Simulation summary

| crystal | space group | system | method | remark | isotropic ¹⁴N hfcc [MHz] | nitrogen-14 anisotropic hyperfine parameter (A∥ − a)/2 [MHz] |
|---|---|---|---|---|---|---|
| β-Si3N4 | P63/m | carbon at an interstitial site, charge +3, spin 1/2, about Cs symmetry, nucleus: N with 1 C at 1.41 Å and 2 Si at 1.73 Å, 1.41 Å from the atom with the most spin | r²SCAN on HSE06 geometries | in a test radical the isotropic part was over 25% off the all-electron value | 19.6 | 7.35 |